HSEsol run on Ga₂O₇Ti₂ in No. 14 finished: computed E_gap = 5.16 eV
optB88-vdW run on HfNbZr₃ in No. 2 finished: computed E_gap = 0.00 eV
r²SCANh run on Au₂Br₈Cl₄Cu₂KRb₃ in No. 115 finished: computed E_gap = 0.92 eV
HSE12s run on (010) FN₅Y₆ surface in No. 12, slab thickness = 10.3 Å finished: computed E_gap = 0.00 eV